{"compound": "SiO2 with ATO topology at 264 K and 3.5 bar", "system": "10% krypton in argon", "method": "VASP (rev-vdW-DF2)", "selectivity factor": 13.8}